When a Ga atom (with a share of the trapped electrons; neighbours O at 1.84, 1.89 and 1.92 Å; nearest metal In at 2.57 Å; 2.71 Å from the defect) at interstitial H (charge -1; as a hydroxyl; nearest metals In at 2.6 Å, Ga at 2.7 Å, In at 2.7 Å, In at 3.1 Å and Zn at 3.2 Å) in a-In–Ga–Zn–O with cation ratio In:Ga:Zn = 10:1:1 is calculated with HSE06 on r²SCAN geometries (remark: such values missed their lab check; a learned potential made the glass; metals trap two of the electrons, and in HSE06 such forms are almost never as stable as charge +1; includes a lasting rearrangement of the glass), the quadrupole coupling C_Q of ⁷¹Ga is -19.6 MHz and the field-gradient asymmetry η is 0.66.

We ran r²SCAN ΔSCF on r²SCAN+rVV10 geometries on an O atom (bonded to C, and to Hf of the surface; accepting an H bond from O) of intact adsorbed hexafluoroacetylacetone (enol) on a-HfO2 (6.7 OH/nm²) (coverage 0.84 per nm²) (remark: its lab check passed, but had no case like this; one small patch, and a learned potential made the glass; at best metastable, as a reacted form is lower; a bond of the surface opens) and found that its core-level O 1s binding energy (from the vacuum level of the adsorbate-free surface, calibrated to one measured line) is 536.63 eV, its core-level O 1s binding-energy shift (relative to the substrate's own line) is 2.29 eV, its initial-state part of the O 1s shift (relative to the substrate's own line) is 1.45 eV and its final-state (screening) part of the O 1s shift (relative to the substrate's own line) is 0.84 eV.